crystal & symmetry & case & functional & result \\
\hline
MoW2Si6 & #21 & +1.6% uniaxial strain along [100] & PBE & E(ε) − E(0) 3.810 meV atom⁻¹; σ (uniaxial, tension positive) 5.584 GPa \\
Al2PAs & P-4m2 & +5.4% shear strain between [100] and [001] & PET-MAD-S 1.6 (machine-learned potential) & E(ε) − E(0) 11.55 meV atom⁻¹; shearing stress (τ) 3.138 GPa \\
In3PAsSb & #8 & +3% uniaxial strain along [100] & SevenNet-0 (machine-learned potential) & E(ε) − E(0) 3.867 meV atom⁻¹; σ (uniaxial, tension positive) 1.356 GPa \\
TaLaN2F2 & #36 & +3.38% shear strain between [001] and [010] & PBE & E(ε) − E(0) 2.118 meV atom⁻¹; shearing stress (τ) 1.314 GPa \\